First-principles data

1. Y2ScHfN4 (space group P2/m): r²SCAN optical reflectivity R at 450 nm 20 %, optical reflectivity R at 550 nm 9 %, optical reflectivity R at 633 nm 1 %, optical reflectivity R at 650 nm 3 %
2. SrAg2In2 (space group C2/m): r²SCAN optical reflectivity R at 450 nm 59 %, optical reflectivity R at 550 nm 66 %, optical reflectivity R at 633 nm 73 %, optical reflectivity R at 650 nm 74 %
3. VCr (space group Pm-3m): r²SCAN optical reflectivity R at 450 nm 58 %, optical reflectivity R at 550 nm 57 %, optical reflectivity R at 633 nm 51 %, optical reflectivity R at 650 nm 50 %
4. Y2Pd5Ag (space group I4/mmm): r²SCAN optical reflectivity R at 450 nm 57 %, optical reflectivity R at 550 nm 56 %, optical reflectivity R at 633 nm 53 %, optical reflectivity R at 650 nm 53 %
5. Ca3Mg2Pd4 (space group C2/m): r²SCAN optical reflectivity R at 450 nm 44 %, optical reflectivity R at 550 nm 53 %, optical reflectivity R at 633 nm 62 %, optical reflectivity R at 650 nm 63 %
6. FeCoAlB2 (space group Amm2): r²SCAN optical reflectivity R at 450 nm 41 %, optical reflectivity R at 550 nm 41 %, optical reflectivity R at 633 nm 45 %, optical reflectivity R at 650 nm 46 %
7. AgAu3ZnGa (space group P2_1/m): r²SCAN optical reflectivity R at 450 nm 70 %, optical reflectivity R at 550 nm 76 %, optical reflectivity R at 633 nm 77 %, optical reflectivity R at 650 nm 77 %
8. VW3B4 (space group Pmm2): r²SCAN optical reflectivity R at 450 nm 52 %, optical reflectivity R at 550 nm 55 %, optical reflectivity R at 633 nm 56 %, optical reflectivity R at 650 nm 57 %
9. CuAu2Te4 (space group C2/m): r²SCAN optical reflectivity R at 450 nm 52 %, optical reflectivity R at 550 nm 63 %, optical reflectivity R at 633 nm 80 %, optical reflectivity R at 650 nm 82 %
10. Ba2Ga5Al3 (space group Ibam): r²SCAN optical reflectivity R at 450 nm 63 %, optical reflectivity R at 550 nm 59 %, optical reflectivity R at 633 nm 57 %, optical reflectivity R at 650 nm 57 %
11. Sc2Ir3Al (space group P6_3/mmc): r²SCAN optical reflectivity R at 450 nm 54 %, optical reflectivity R at 550 nm 48 %, optical reflectivity R at 633 nm 52 %, optical reflectivity R at 650 nm 53 %
12. SrCu2Zn (space group R3m): r²SCAN optical reflectivity R at 450 nm 54 %, optical reflectivity R at 550 nm 64 %, optical reflectivity R at 633 nm 72 %, optical reflectivity R at 650 nm 73 %
13. Mg5Au4Al4 (space group I4/m): r²SCAN optical reflectivity R at 450 nm 75 %, optical reflectivity R at 550 nm 76 %, optical reflectivity R at 633 nm 77 %, optical reflectivity R at 650 nm 76 %
14. Sc3Rh4In (space group R-3m): r²SCAN optical reflectivity R at 450 nm 35 %, optical reflectivity R at 550 nm 42 %, optical reflectivity R at 633 nm 52 %, optical reflectivity R at 650 nm 54 %
15. Zr12AgIn3 (space group P4/mmm): r²SCAN optical reflectivity R at 450 nm 51 %, optical reflectivity R at 550 nm 57 %, optical reflectivity R at 633 nm 60 %, optical reflectivity R at 650 nm 61 %
16. SrCa2 (space group P-3m1): r²SCAN optical reflectivity R at 450 nm 64 %, optical reflectivity R at 550 nm 76 %, optical reflectivity R at 633 nm 77 %, optical reflectivity R at 650 nm 77 %